Calculated properties

An In atom (bonded to 6 O; 2.56 Å from the defect) at interstitial H (charge +1; as a hydroxyl; nearest metals Zn at 2.3 Å, Zn at 2.5 Å, In at 2.5 Å, In at 2.6 Å and In at 2.8 Å) in InGaZnO4 with an amorphous structure was studied in r²SCAN (remark: such values missed their lab check, which had only other elements; a learned potential made the glass), where its quadrupole coupling C_Q of ¹¹⁵In equals 287 MHz and its field-gradient asymmetry η equals 0.26.